Simulation summary

SrV2Si2O8 (space group P-3)
functional: PBE+U
heat of formation: -2.98 eV per atom